Simulation summary

According to PET-OMAD-S (machine-learned potential), the (101) facet of tetragonal V5Si3 (I4/mcm, no. 140) (6.3-Å-thick slab) has a surface energy per unit area of 2.54 J/m2. According to DFT (r2SCAN), the (100) facet of orthorhombic TlSbO4 (Cmmm, no. 65) (3.4-Å-thick slab) has a surface energy per unit area of 2.17 J/m2. At the PBEsol+SOC level, the (0001) facet of rhombohedral MnIr2Al4 (R-3m, no. 166) (6.7-Å-thick slab) (remark: doubtful: it includes the strain energy of another functional's geometry) shows a surface energy per unit area of 1.84 J/m2. At the PET-OMAD-S (machine-learned potential) level, the (001) facet of tetragonal ZrIr4Sn6 (I-42m, no. 121) (9.6-Å-thick slab) shows a surface energy per unit area of 1.18 J/m2. According to DFT (LDA), the (100) surface of CaMgGa2Al (I-4m2) (10.6 Å film) (remark: doubtful: it includes the strain energy of another functional's geometry) has a surface energy per unit area of 1.08 J/m2. According to mBEEF, the (110) facet of tetragonal V5Cr4 (I4/mmm, no. 139) (12.3-Å-thick slab) (remark: doubtful: it includes the strain energy of another functional's geometry) has a surface energy per unit area of 2.91 J/m2. At the DFT (r2SCAN) level, the (10-10) facet of hexagonal Ag2V3S6Se (P-62m, no. 189) (14.1-Å-thick slab) shows a surface energy per unit area of 0.98 J/m2. At the hybrid DFT (HSE06) level, the (001) surface of YNiZn3 (P21/m) (13.0 Å film) (remark: doubtful: it includes the strain energy of another functional's geometry) shows a surface energy per unit area of 1.20 J/m2. At the DFT (PBEsol) level, the (100) facet of monoclinic Sc4TiO4Se4 (C2/m, no. 12) (6.6-Å-thick slab) shows a surface energy per unit area of 0.90 J/m2. At the hybrid DFT (HSE06) level, the (10-10) facet of rhombohedral Sc3Pt4In (R-3m, no. 166) (6.6-Å-thick slab) (remark: doubtful: it includes the strain energy of another functional's geometry) shows a surface energy per unit area of 1.42 J/m2. At the hybrid DFT (HSE06) level, the (110) facet of tetragonal SnTe3 (P4/mmm, no. 123) (12.6-Å-thick slab) (remark: doubtful: it includes the strain energy of another functional's geometry) shows a surface energy per unit area of 0.11 J/m2. At the SevenNet-l3i5 (machine-learned potential) level, the (100) facet of monoclinic K2MgGeS4 (C2, no. 5) (10.6-Å-thick slab) shows a surface energy per unit area of 0.25 J/m2. According to MACE-MPA-0 (machine-learned potential), the (100) facet of tetragonal GdTe2 (P4/nmm, no. 129) (4.4-Å-thick slab) has a surface energy per unit area of 0.38 J/m2. According to HISS+SOC, the (010) facet of monoclinic InGa4NAs4 (Cm, no. 8) (5.9-Å-thick slab) (remark: doubtful: it includes the strain energy of another functional's geometry) has a surface energy per unit area of 0.64 J/m2. At the MACE-MPA-0 (machine-learned potential) level, the (001) facet of cubic NpS (Fm-3m, no. 225) (13.5-Å-thick slab) shows a surface energy per unit area of 0.84 J/m2. At the DFT (PBEsol) level, the (11-20) facet of rhombohedral Cd4HgS4Se (R3m, no. 160) (6.2-Å-thick slab) shows a surface energy per unit area of 0.40 J/m2. At the hybrid DFT (HSE06) level, the (010) facet of orthorhombic NaO3 (Imm2, no. 44) (13.5-Å-thick slab) (remark: doubtful: it includes the strain energy of another functional's geometry) shows a surface energy per unit area of 0.53 J/m2. According to hybrid DFT (HSE06), the (101) facet of tetragonal Y2ScGe2 (P4/mbm, no. 127) (9.1-Å-thick slab) (remark: doubtful: it includes the strain energy of another functional's geometry) has a surface energy per unit area of 1.60 J/m2. According to DFT (PBEsol), the (11-20) surface of SrIrCuZn (R3m) (10.7 Å film) has a surface energy per unit area of 1.18 J/m2. According to MACE-MPA-0 (machine-learned potential), the (001) surface of Fe2Pt2Ni5 (C2/m) (12.5 Å film) has a surface energy per unit area of 1.71 J/m2. According to MS0, the (001) surface of PdAu2Al6 (Immm) (6.3 Å film) (remark: doubtful: it includes the strain energy of another functional's geometry) has a surface energy per unit area of 1.34 J/m2. According to DFT (PBEsol), the (001) facet of monoclinic AgBS2 (C2/c, no. 15) (9.2-Å-thick slab) has a surface energy per unit area of 0.40 J/m2. At the MACE-MPA-0 (machine-learned potential) level, the (110) surface of Ta2WMo3N4 (P4mm) (8.5 Å film) shows a surface energy per unit area of 1.87 J/m2. According to DFT (PBEsol), the (11-20) facet of trigonal Sr2CN2F2 (P-3m1, no. 164) (10.0-Å-thick slab) has a surface energy per unit area of 0.57 J/m2.